Simulation summary

We ran PET-OMat-S (machine-learned potential) on NaAlSTe in No. 24 and found that its volume is 28.2 Å³ per atom.